Simulation summary

Compound & Symmetry & Theory & Density [g/cm³] & Energy above competing phases [meV/atom] & Cohesive energy [eV/atom] \\
\hline
AgZnGaSe₃ & C222₁, orthorhombic & r2SCAN meta-GGA & 5.51 & 13 & 3.09 \\